Simulation summary

| Crystal | System | Theory | Remark | Ga 2p3/2 XPS peak position on a binding-energy scale zeroed at the adsorbate-free surface's vacuum level and calibrated with one measured line [eV] |
|---|---|---|---|---|
| amorphous InGaZnO4 with 6.9 OH groups/nm² | surface Ga atom (bonded to 4 O, and to N of the adsorbate; 0.6 Å below the adsorbate-free surface's top heavy atom) beside intact adsorbed Ta(NMe2)5, coverage 0.86 per nm² | HSE06 ΔSCF on r²SCAN+rVV10 geometries | its lab check passed, but had no case like this; one small patch, and a learned potential made the glass; the surface is metastable, as it has a lower form; its calibration, in a metal, may not carry over; at best metastable, as a reacted form is lower | 1122.01 |
| bare GaN (10-10) substrate | surface Ga atom (bonded to 3 N, and to N of the adsorbate; level with the adsorbate-free surface's top heavy atom; Ga-N 1.87 to 1.98 Å, Ga-adsorbate N 2.04 Å; one of 2 alike) beside the adsorbed product of the step Hf(NMe2)4 → Hf(NMe2)3* + NMe2*, coverage 1.01 per nm² | HSE06 ΔSCF on r²SCAN+rVV10 geometries | its lab check passed, but had no case like this; its calibration, in a metal, may not carry over; the product may have lower forms | 1121.63 |
| bare GaAs (110) substrate | surface Ga atom (bonded to 3 As, and to Cl and Hf of the adsorbate; 0.6 Å below the adsorbate-free surface's top heavy atom) beside intact adsorbed HfCl4, coverage 0.74 per nm² | HSE06 ΔSCF on r²SCAN+rVV10 geometries | its lab check passed, but had no case like this; its calibration, in a metal, may not carry over | 1122.12 |
| F-terminated Si(100)-(2×1) (one F per dimer atom) | Ga atom (in C4H10Ga; bonded to 2 C, and to F of the surface) of reacted GaEt3 (split into C4H10FGa (with F from the slab, with no bond to the surface) and C2H5 (on Si)), coverage 0.85 per nm² | r²SCAN ΔSCF on r²SCAN+rVV10 geometries | its lab check passed, but had no case like this; its calibration, in a metal, may not carry over; other products may be lower | 1123.58 |